Crystal	Space group	Method	Lowest optical phonon at the zone centre (negative if imaginary) [cm⁻¹]
AgCuNiSn	F-43m	PBE	109.2